{"formula": "LaAsTe3", "sg": "P21/m", "case": "+3% uniaxial strain along [100], other dimensions held", "xc": "DFT (PBE)", "energy relative to the unstrained cell [meV/atom]": 7.466, "uniaxial stress, positive in tension [GPa]": 2.442}